Relaxed structures from a DFT study of atomic I adsorbed on Al-terminated θ-CuAl2(001) precovered with 3.4 CH3CH(CH2)CH3 per nm²

They can include metastable forms and reference structures, such as a clean host or a free molecule. Learned potentials proposed many of the starting structures, and made any amorphous part.

A slab (Al64C20Cu24H45I), relaxed in rev-vdW-DF2 with the first 48 atoms held:
154
Lattice="12.0884 0 0 0 12.0884 0 0 0 25" pbc="T T F"
Al 3.979 0.957 6
Al 10.023 0.957 6
Al 0.957 2.065 6
Al 7.001 2.065 6
Al 5.088 3.979 6
Al 11.132 3.979 6
Al 2.065 5.088 6
Al 8.11 5.088 6
Al 3.979 7.001 6
Al 10.023 7.001 6
Al 0.957 8.11 6
Al 7.001 8.11 6
Al 5.088 10.023 6
Al 11.132 10.023 6
Al 2.065 11.132 6
Al 8.11 11.132 6
Cu 0 0 7.218
Cu 6.044 0 7.218
Cu 3.022 3.022 7.218
Cu 9.066 3.022 7.218
Cu 0 6.044 7.218
Cu 6.044 6.044 7.218
Cu 3.022 9.066 7.218
Cu 9.066 9.066 7.218
Al 2.065 0.957 8.435
Al 8.11 0.957 8.435
Al 5.088 2.065 8.435
Al 11.132 2.065 8.435
Al 0.957 3.979 8.435
Al 7.001 3.979 8.435
Al 3.979 5.088 8.435
Al 10.023 5.088 8.435
Al 2.065 7.001 8.435
Al 8.11 7.001 8.435
Al 5.088 8.11 8.435
Al 11.132 8.11 8.435
Al 0.957 10.023 8.435
Al 7.001 10.023 8.435
Al 3.979 11.132 8.435
Al 10.023 11.132 8.435
Cu 0 0 9.653
Cu 6.044 0 9.653
Cu 3.022 3.022 9.653
Cu 9.066 3.022 9.653
Cu 0 6.044 9.653
Cu 6.044 6.044 9.653
Cu 3.022 9.066 9.653
Cu 9.066 9.066 9.653
Al 5.119 9.974 10.742
Al 3.996 0.975 10.829
Al 0.944 2.116 10.752
Al 5.132 3.961 10.841
Al 11.132 3.989 10.767
Al 9.989 6.975 10.826
Al 0.934 8.146 10.783
Al 7.011 8.081 10.821
Al 11.142 10.027 10.774
Al 8.11 11.137 10.834
Al 10.027 0.972 10.859
Al 6.986 2.086 10.862
Al 2.08 5.083 10.874
Al 8.07 5.05 10.861
Al 4.031 7.033 10.903
Al 2.054 11.125 10.866
Cu 6.046 0.019 12.143
Cu 12.085 0 12.127
Cu 3.058 3.032 12.148
Cu 0.024 6.051 12.131
Cu 2.99 9.066 12.126
Cu 9.049 9.064 12.072
Cu 9.043 3.033 12.161
Cu 6.105 6.081 12.233
Al 2.033 0.946 13.044
Al 11.355 2.312 12.992
Al 3.964 5.144 13.05
Al 11.255 8.305 13.018
Al 6.78 9.813 13.007
Al 3.955 11.086 13.03
Al 8.208 0.844 13.082
Al 10.048 5.191 13.06
Al 2.07 7.006 13.074
Al 10.055 11.076 13.154
Al 8.16 7.198 13.413
Al 4.645 1.599 13.54
Al 1.093 10.203 13.526
Al 1.19 4.2 13.579
Al 7.511 4.46 13.595
Al 4.813 7.916 13.631
H 9.078 2.26 15.399
H 0.153 0.681 15.497
C 4.845 1.954 15.496
H 11.825 6.287 15.49
C 1.213 10.202 15.534
H 4.464 2.981 15.647
C 1.433 4.077 15.573
C 7.302 4.455 15.584
C 4.488 8.202 15.599
H 4.008 9.199 15.572
H 11.147 10.495 15.628
H 5.088 11.289 15.618
H 5.92 1.977 15.743
H 1.745 3.021 15.707
H 4.584 5.417 15.816
H 7.044 5.514 15.767
H 1.359 9.128 15.759
H 6.42 3.881 15.899
H 2.283 4.691 15.909
I 8.518 8.17 15.873
H 2.11 10.722 15.915
H 11.422 3.844 16.004
H 2.7 7.05 15.988
H 3.133 0.747 16.071
H 9.387 4.647 16.095
H 5.484 8.361 16.054
C 12.044 10.72 16.254
C 8.834 2.595 16.422
C 0.205 4.367 16.447
C 0.013 0.146 16.453
C 4.141 0.989 16.466
C 8.505 4.088 16.464
C 11.978 5.864 16.498
C 3.661 7.277 16.498
C 4.928 11.775 16.597
H 7.979 1.995 16.779
C 4.388 5.963 16.757
H 11.177 0.525 16.916
H 0.722 6.414 16.968
H 5.928 11.972 17.021
H 0.858 0.411 17.111
H 9.697 2.359 17.064
H 11.068 6.069 17.083
H 5.365 6.154 17.229
H 4.42 11.05 17.251
H 3.815 5.297 17.421
H 11.733 8.922 17.456
C 11.823 10.01 17.594
H 2.791 8.903 17.681
C 3.955 1.64 17.841
H 3.356 2.561 17.768
C 3.333 7.959 17.833
H 0.58 2.741 17.866
C 0.394 3.825 17.87
C 8.252 4.527 17.913
H 8.072 5.611 17.972
H 10.905 10.368 18.088
H 4.933 1.905 18.277
H 7.365 4.012 18.32
H 0.584 10.199 18.272
H 1.256 4.314 18.354
H 4.264 8.185 18.381
H 3.447 0.956 18.542
H 11.595 4.019 18.494
H 2.714 7.309 18.474
H 9.11 4.285 18.561

A slab (Al64C20Cu24H45I), relaxed in rev-vdW-DF2 with the first 48 atoms held:
154
Lattice="12.0884 0 0 0 12.0884 0 0 0 25" pbc="T T F"
Al 3.979 0.957 6
Al 10.023 0.957 6
Al 0.957 2.065 6
Al 7.001 2.065 6
Al 5.088 3.979 6
Al 11.132 3.979 6
Al 2.065 5.088 6
Al 8.11 5.088 6
Al 3.979 7.001 6
Al 10.023 7.001 6
Al 0.957 8.11 6
Al 7.001 8.11 6
Al 5.088 10.023 6
Al 11.132 10.023 6
Al 2.065 11.132 6
Al 8.11 11.132 6
Cu 0 0 7.218
Cu 6.044 0 7.218
Cu 3.022 3.022 7.218
Cu 9.066 3.022 7.218
Cu 0 6.044 7.218
Cu 6.044 6.044 7.218
Cu 3.022 9.066 7.218
Cu 9.066 9.066 7.218
Al 2.065 0.957 8.435
Al 8.11 0.957 8.435
Al 5.088 2.065 8.435
Al 11.132 2.065 8.435
Al 0.957 3.979 8.435
Al 7.001 3.979 8.435
Al 3.979 5.088 8.435
Al 10.023 5.088 8.435
Al 2.065 7.001 8.435
Al 8.11 7.001 8.435
Al 5.088 8.11 8.435
Al 11.132 8.11 8.435
Al 0.957 10.023 8.435
Al 7.001 10.023 8.435
Al 3.979 11.132 8.435
Al 10.023 11.132 8.435
Cu 0 0 9.653
Cu 6.044 0 9.653
Cu 3.022 3.022 9.653
Cu 9.066 3.022 9.653
Cu 0 6.044 9.653
Cu 6.044 6.044 9.653
Cu 3.022 9.066 9.653
Cu 9.066 9.066 9.653
Al 5.119 9.974 10.741
Al 3.995 0.975 10.83
Al 0.944 2.115 10.752
Al 5.131 3.96 10.841
Al 11.132 3.988 10.767
Al 9.987 6.974 10.825
Al 0.933 8.145 10.783
Al 7.01 8.081 10.821
Al 11.141 10.027 10.774
Al 8.108 11.135 10.836
Al 10.025 0.971 10.858
Al 6.985 2.086 10.861
Al 8.069 5.05 10.861
Al 2.079 5.082 10.873
Al 4.03 7.032 10.903
Al 2.053 11.124 10.866
Cu 6.044 0.019 12.145
Cu 3.057 3.03 12.148
Cu 0.022 6.049 12.13
Cu 2.988 9.064 12.126
Cu 9.046 9.062 12.073
Cu 12.083 12.086 12.126
Cu 9.043 3.032 12.159
Cu 6.103 6.08 12.232
Al 2.031 0.944 13.044
Al 11.354 2.309 12.99
Al 3.963 5.142 13.049
Al 11.253 8.303 13.016
Al 6.776 9.81 13.008
Al 3.953 11.084 13.03
Al 8.205 0.846 13.082
Al 10.046 5.19 13.06
Al 2.068 7.004 13.073
Al 10.051 11.077 13.152
Al 8.156 7.196 13.414
Al 4.64 1.596 13.545
Al 1.091 10.201 13.525
Al 1.19 4.2 13.576
Al 7.51 4.456 13.591
Al 4.809 7.913 13.634
H 9.088 2.265 15.395
H 0.114 0.66 15.496
C 4.823 1.947 15.504
H 11.833 6.299 15.486
C 1.204 10.194 15.533
C 1.414 4.07 15.571
C 7.288 4.443 15.578
C 4.475 8.193 15.6
H 3.993 9.189 15.574
H 11.135 10.461 15.621
H 5.046 11.28 15.624
H 1.718 3.011 15.705
H 4.447 2.975 15.652
H 5.895 1.962 15.763
H 4.57 5.405 15.81
H 7.024 5.5 15.763
H 1.359 9.12 15.754
H 6.405 3.865 15.883
H 2.265 4.678 15.918
I 8.5 8.16 15.877
H 2.094 10.721 15.919
H 11.396 3.854 15.974
H 2.687 7.037 15.98
H 3.096 0.751 16.058
H 9.364 4.646 16.118
H 5.468 8.353 16.06
C 12.028 10.696 16.25
C 8.824 2.587 16.417
C 0.179 4.365 16.433
C 12.066 0.122 16.451
C 4.102 0.985 16.464
C 8.482 4.076 16.47
C 11.966 5.864 16.492
C 3.646 7.263 16.494
C 4.879 11.766 16.603
H 7.969 1.976 16.754
C 4.373 5.949 16.751
H 11.137 0.49 16.912
H 0.709 6.402 16.979
H 5.875 11.956 17.037
H 0.819 0.396 17.112
H 9.679 2.351 17.07
H 11.05 6.074 17.066
H 5.35 6.14 17.224
H 4.359 11.043 17.25
H 3.8 5.282 17.414
H 11.734 8.894 17.45
C 11.811 9.983 17.589
H 2.771 8.884 17.68
C 3.904 1.635 17.839
H 3.313 2.56 17.76
H 0.516 2.723 17.841
C 3.313 7.94 17.831
C 0.343 3.809 17.853
C 8.207 4.5 17.919
H 8.018 5.582 17.986
H 10.888 10.329 18.081
H 4.879 1.893 18.286
H 7.319 3.973 18.309
H 0.568 10.181 18.27
H 1.206 4.283 18.352
H 4.242 8.165 18.381
H 3.383 0.954 18.532
H 11.539 4.009 18.467
H 2.693 7.287 18.467
H 9.058 4.258 18.576

A slab (Al64C20Cu24H45I), relaxed in rev-vdW-DF2 with the first 48 atoms held:
154
Lattice="12.0884 0 0 0 12.0884 0 0 0 25" pbc="T T F"
Al 3.979 0.957 6
Al 10.023 0.957 6
Al 0.957 2.065 6
Al 7.001 2.065 6
Al 5.088 3.979 6
Al 11.132 3.979 6
Al 2.065 5.088 6
Al 8.11 5.088 6
Al 3.979 7.001 6
Al 10.023 7.001 6
Al 0.957 8.11 6
Al 7.001 8.11 6
Al 5.088 10.023 6
Al 11.132 10.023 6
Al 2.065 11.132 6
Al 8.11 11.132 6
Cu 0 0 7.218
Cu 6.044 0 7.218
Cu 3.022 3.022 7.218
Cu 9.066 3.022 7.218
Cu 0 6.044 7.218
Cu 6.044 6.044 7.218
Cu 3.022 9.066 7.218
Cu 9.066 9.066 7.218
Al 2.065 0.957 8.435
Al 8.11 0.957 8.435
Al 5.088 2.065 8.435
Al 11.132 2.065 8.435
Al 0.957 3.979 8.435
Al 7.001 3.979 8.435
Al 3.979 5.088 8.435
Al 10.023 5.088 8.435
Al 2.065 7.001 8.435
Al 8.11 7.001 8.435
Al 5.088 8.11 8.435
Al 11.132 8.11 8.435
Al 0.957 10.023 8.435
Al 7.001 10.023 8.435
Al 3.979 11.132 8.435
Al 10.023 11.132 8.435
Cu 0 0 9.653
Cu 6.044 0 9.653
Cu 3.022 3.022 9.653
Cu 9.066 3.022 9.653
Cu 0 6.044 9.653
Cu 6.044 6.044 9.653
Cu 3.022 9.066 9.653
Cu 9.066 9.066 9.653
Al 0.931 2.103 10.722
Al 11.143 3.982 10.749
Al 3.898 6.928 10.696
Al 8.177 11.197 10.674
Al 3.958 0.968 10.813
Al 5.161 3.94 10.751
Al 10.059 6.997 10.821
Al 0.92 8.141 10.848
Al 6.979 8.167 10.837
Al 2.015 11.131 10.842
Al 10.039 1.005 10.859
Al 7.053 2.044 10.88
Al 2.007 5.037 10.897
Al 8.113 5.04 10.885
Al 5.084 10.033 10.885
Al 11.155 10.011 10.861
Cu 12.061 0.011 12.143
Cu 6.049 0.062 12.123
Cu 3.048 3.073 12.105
Cu 6.092 6.048 12.1
Cu 9.139 9.027 12.131
Cu 9.009 2.962 12.214
Cu 0.04 6.031 12.159
Cu 2.928 9.166 12.178
Al 5.264 2.304 13.012
Al 11.36 2.326 12.997
Al 8.174 6.902 12.995
Al 2.187 6.963 13.024
Al 4.92 7.988 13.014
Al 9.849 11.3 12.972
Al 3.932 11.354 13.047
Al 1.998 1.145 13.079
Al 10.078 4.971 13.1
Al 4.065 5.104 13.067
Al 7.238 10.262 13.06
Al 10.723 7.605 13.537
Al 7.923 1.046 13.613
Al 1.246 4.18 13.586
Al 7.109 4.2 13.608
Al 1.388 10.606 13.625
I 5.988 9.203 15.263
H 10.473 1.159 15.367
H 3.292 2.481 15.405
H 0.225 7.715 15.485
C 11.219 7.866 15.457
C 7.607 1.077 15.62
C 1.292 4.369 15.592
C 7.415 4.619 15.566
H 4.876 5.773 15.58
H 2.741 8.538 15.618
C 1.107 10.803 15.61
H 7.744 5.666 15.669
H 11.047 8.921 15.729
H 0.878 11.885 15.689
H 6.765 0.375 15.776
H 0.312 4.838 15.808
H 9.339 10.92 15.768
H 7.199 2.071 15.852
H 0.798 2.287 15.913
H 8.294 4.012 15.851
H 2.059 5.095 15.92
H 0.19 10.289 15.938
H 8.537 7.679 15.969
H 10.391 5.954 16.105
H 9.874 2.598 16.235
H 5.685 3.472 16.218
H 3.178 10.965 16.2
C 10.035 1.511 16.322
C 2.87 2.564 16.422
C 1.425 3.066 16.399
C 6.254 4.363 16.549
C 10.533 6.977 16.512
C 8.739 0.755 16.619
C 5.286 5.547 16.582
C 2.539 8.954 16.62
C 2.261 10.458 16.564
C 9.02 11.346 16.737
H 2.955 1.578 16.903
H 5.803 6.455 16.934
C 9.161 7.544 16.866
H 3.506 3.268 16.982
H 1.672 8.42 17.039
H 10.788 1.338 17.107
H 8.123 10.794 17.059
H 4.433 5.36 17.254
H 9.274 8.535 17.336
H 3.409 8.73 17.258
H 9.824 11.149 17.465
H 8.396 1.09 17.619
H 0.289 6.433 17.567
H 8.617 6.892 17.566
C 0.908 3.243 17.832
H 11.946 3.57 17.841
C 11.386 6.86 17.782
H 7.446 3.21 17.977
C 6.772 4.08 17.964
C 1.966 10.979 17.977
H 1.768 12.062 17.974
H 11.534 7.855 18.234
H 7.334 4.947 18.35
H 0.981 2.305 18.407
H 1.502 4.008 18.36
H 1.073 10.478 18.388
H 10.895 6.219 18.532
H 5.942 3.877 18.662
H 2.808 10.786 18.661

A slab (Al64C20Cu24H45I), relaxed in rev-vdW-DF2 with the first 48 atoms held:
154
Lattice="12.0884 0 0 0 12.0884 0 0 0 25" pbc="T T F"
Al 3.979 0.957 6
Al 10.023 0.957 6
Al 0.957 2.065 6
Al 7.001 2.065 6
Al 5.088 3.979 6
Al 11.132 3.979 6
Al 2.065 5.088 6
Al 8.11 5.088 6
Al 3.979 7.001 6
Al 10.023 7.001 6
Al 0.957 8.11 6
Al 7.001 8.11 6
Al 5.088 10.023 6
Al 11.132 10.023 6
Al 2.065 11.132 6
Al 8.11 11.132 6
Cu 0 0 7.218
Cu 6.044 0 7.218
Cu 3.022 3.022 7.218
Cu 9.066 3.022 7.218
Cu 0 6.044 7.218
Cu 6.044 6.044 7.218
Cu 3.022 9.066 7.218
Cu 9.066 9.066 7.218
Al 2.065 0.957 8.435
Al 8.11 0.957 8.435
Al 5.088 2.065 8.435
Al 11.132 2.065 8.435
Al 0.957 3.979 8.435
Al 7.001 3.979 8.435
Al 3.979 5.088 8.435
Al 10.023 5.088 8.435
Al 2.065 7.001 8.435
Al 8.11 7.001 8.435
Al 5.088 8.11 8.435
Al 11.132 8.11 8.435
Al 0.957 10.023 8.435
Al 7.001 10.023 8.435
Al 3.979 11.132 8.435
Al 10.023 11.132 8.435
Cu 0 0 9.653
Cu 6.044 0 9.653
Cu 3.022 3.022 9.653
Cu 9.066 3.022 9.653
Cu 0 6.044 9.653
Cu 6.044 6.044 9.653
Cu 3.022 9.066 9.653
Cu 9.066 9.066 9.653
Al 5.121 3.924 10.738
Al 9.991 0.931 10.831
Al 7.014 2.032 10.824
Al 0.934 2.098 10.779
Al 11.143 3.983 10.769
Al 8.114 5.089 10.829
Al 3.994 7.021 10.826
Al 0.946 8.16 10.751
Al 5.13 10.007 10.841
Al 11.133 10.034 10.764
Al 4.029 0.993 10.905
Al 2.045 5.078 10.881
Al 10.028 7.018 10.859
Al 6.982 8.132 10.859
Al 2.079 11.128 10.878
Al 8.07 11.094 10.861
Cu 0.023 0.01 12.131
Cu 2.969 3.03 12.137
Cu 9.058 3.015 12.075
Cu 6.048 6.056 12.132
Cu 12.086 6.056 12.127
Cu 6.104 0.03 12.234
Cu 3.061 9.081 12.151
Cu 9.042 9.075 12.155
Al 11.276 2.274 13.024
Al 6.783 3.765 13.001
Al 3.954 5.045 13.018
Al 2.033 7.001 13.047
Al 11.36 8.37 12.992
Al 2.064 0.968 13.081
Al 10.052 5.038 13.138
Al 8.202 6.887 13.07
Al 3.962 11.194 13.051
Al 10.048 11.227 13.056
Al 8.157 1.136 13.398
Al 4.641 7.628 13.538
Al 4.805 1.877 13.629
Al 1.027 4.194 13.603
Al 1.182 10.247 13.592
Al 7.509 10.489 13.6
H 9.019 8.173 15.338
H 11.675 0.127 15.48
H 11.818 6.538 15.479
C 4.953 7.973 15.479
C 4.534 2.153 15.604
H 4.074 3.158 15.604
C 1.526 4.288 15.562
H 2.529 4.746 15.622
H 5.409 5.235 15.56
H 6.04 8.067 15.634
C 1.509 10.188 15.578
C 7.384 10.46 15.599
H 4.52 8.971 15.678
H 1.903 9.161 15.724
H 1.673 3.218 15.804
H 2.333 10.867 15.849
H 4.659 11.467 15.808
H 7.172 11.524 15.808
I 8.443 2.073 15.863
H 10.792 4.228 15.866
H 2.755 0.995 16.022
H 5.545 2.288 16.031
H 6.501 9.912 15.955
H 9.506 10.553 15.976
H 3.392 6.633 16.172
H 11.565 9.794 16.181
H 1.274 6.977 16.252
C 0.343 6.401 16.387
C 8.877 8.537 16.371
C 8.621 10.043 16.408
C 3.724 1.224 16.514
C 4.404 6.951 16.489
C 0.322 10.426 16.52
C 11.956 11.888 16.496
C 0.62 4.918 16.634
C 5.294 5.71 16.55
H 0.683 0.46 16.841
C 11.399 4.153 16.787
H 8.029 7.984 16.81
C 4.465 12.001 16.755
H 6.307 5.979 16.896
H 9.781 8.267 16.94
H 11.569 3.081 16.973
H 5.444 0.111 17.22
H 4.891 4.95 17.238
H 11.88 6.847 17.23
H 11.087 12.058 17.15
H 3.904 11.322 17.417
H 10.787 4.554 17.611
H 1.162 4.844 17.6
H 2.87 2.845 17.72
C 3.416 1.9 17.858
C 4.27 7.582 17.881
H 3.6 8.456 17.858
C 8.485 10.509 17.864
H 8.362 11.601 17.921
H 0.972 8.956 18.009
C 0.666 10.011 17.957
H 5.254 7.921 18.246
H 7.602 10.042 18.332
H 1.5 10.622 18.342
H 4.355 2.128 18.391
H 2.811 1.245 18.506
H 9.37 10.229 18.458
H 3.868 6.86 18.61
H 11.896 10.154 18.633

A slab (Al64C20Cu24H45), relaxed in rev-vdW-DF2 with the first 48 atoms held:
153
Lattice="12.0884 0 0 0 12.0884 0 0 0 25" pbc="T T F"
Al 3.979 0.957 6
Al 10.023 0.957 6
Al 0.957 2.065 6
Al 7.001 2.065 6
Al 5.088 3.979 6
Al 11.132 3.979 6
Al 2.065 5.088 6
Al 8.11 5.088 6
Al 3.979 7.001 6
Al 10.023 7.001 6
Al 0.957 8.11 6
Al 7.001 8.11 6
Al 5.088 10.023 6
Al 11.132 10.023 6
Al 2.065 11.132 6
Al 8.11 11.132 6
Cu 0 0 7.218
Cu 6.044 0 7.218
Cu 3.022 3.022 7.218
Cu 9.066 3.022 7.218
Cu 0 6.044 7.218
Cu 6.044 6.044 7.218
Cu 3.022 9.066 7.218
Cu 9.066 9.066 7.218
Al 2.065 0.957 8.435
Al 8.11 0.957 8.435
Al 5.088 2.065 8.435
Al 11.132 2.065 8.435
Al 0.957 3.979 8.435
Al 7.001 3.979 8.435
Al 3.979 5.088 8.435
Al 10.023 5.088 8.435
Al 2.065 7.001 8.435
Al 8.11 7.001 8.435
Al 5.088 8.11 8.435
Al 11.132 8.11 8.435
Al 0.957 10.023 8.435
Al 7.001 10.023 8.435
Al 3.979 11.132 8.435
Al 10.023 11.132 8.435
Cu 0 0 9.653
Cu 6.044 0 9.653
Cu 3.022 3.022 9.653
Cu 9.066 3.022 9.653
Cu 0 6.044 9.653
Cu 6.044 6.044 9.653
Cu 3.022 9.066 9.653
Cu 9.066 9.066 9.653
Al 3.993 0.973 10.827
Al 0.948 2.108 10.758
Al 5.126 3.945 10.831
Al 11.145 3.974 10.754
Al 10.017 6.977 10.824
Al 0.946 8.142 10.777
Al 6.976 8.11 10.75
Al 5.1 9.997 10.755
Al 11.151 10.028 10.775
Al 10.024 0.968 10.86
Al 6.982 2.078 10.855
Al 2.071 5.077 10.88
Al 8.078 5.053 10.855
Al 4.012 7.021 10.887
Al 2.055 11.124 10.869
Al 8.105 11.135 10.851
Cu 0.006 0 12.128
Cu 6.044 0.004 12.144
Cu 3.046 3.031 12.142
Cu 0.031 6.05 12.127
Cu 3.01 9.065 12.139
Cu 9.073 9.084 12.105
Cu 9.033 3.026 12.16
Cu 6.07 6.036 12.174
Al 11.338 2.291 12.995
Al 3.954 5.134 13.042
Al 8.205 7.036 13.047
Al 11.308 8.317 12.998
Al 6.777 9.759 12.992
Al 3.945 11.109 13.031
Al 8.182 0.862 13.092
Al 2.036 0.958 13.052
Al 10.115 5.103 13.089
Al 2.073 7.008 13.076
Al 10.051 11.124 13.137
Al 4.669 1.628 13.511
Al 1.127 10.221 13.535
Al 1.163 4.19 13.563
Al 7.483 4.433 13.577
Al 4.824 7.853 13.62
H 0.136 0.679 15.519
C 4.882 2.036 15.457
H 8.951 2.305 15.539
H 11.858 6.335 15.479
C 1.251 10.229 15.546
H 4.51 3.07 15.578
C 1.431 4.1 15.557
C 7.316 4.586 15.571
C 4.692 8.124 15.615
H 4.404 9.192 15.645
H 11.182 10.472 15.644
H 5.042 11.369 15.631
H 5.957 2.058 15.706
H 1.738 3.045 15.708
H 7.07 5.659 15.679
H 1.432 9.161 15.774
H 2.289 4.715 15.869
H 4.514 5.367 15.932
H 2.135 10.778 15.917
H 11.423 3.903 16.016
H 6.438 4.045 15.954
H 9.43 4.728 15.975
H 2.789 7.181 16.019
H 5.727 8.091 16.01
H 3.144 0.889 16.072
C 12.073 10.714 16.271
C 8.538 4.259 16.438
C 0.22 4.415 16.445
C 0.006 0.141 16.475
C 4.162 1.11 16.454
C 8.793 2.754 16.534
C 12.019 5.918 16.489
C 3.762 7.326 16.538
C 4.912 11.876 16.603
H 11.162 0.5 16.936
C 4.342 5.952 16.852
H 0.782 6.458 16.938
H 7.933 2.245 17.002
H 5.923 12.053 17.009
H 0.845 0.423 17.134
H 9.684 2.536 17.144
H 11.125 6.142 17.093
H 4.39 11.182 17.28
H 5.315 6.055 17.359
H 3.679 5.366 17.508
H 11.803 8.905 17.468
H 3.028 9.064 17.648
C 11.872 9.994 17.61
H 3.436 2.729 17.731
C 4.006 1.792 17.818
C 8.378 4.864 17.839
H 8.252 5.957 17.789
C 3.484 8.082 17.843
H 0.583 2.791 17.866
C 0.416 3.878 17.869
H 10.952 10.334 18.113
H 4.995 2.036 18.242
H 1.294 4.353 18.34
H 7.486 4.445 18.336
H 0.633 10.193 18.285
H 4.425 8.247 18.395
H 3.482 1.138 18.535
H 11.629 4.09 18.503
H 9.251 4.648 18.476
H 2.803 7.515 18.498
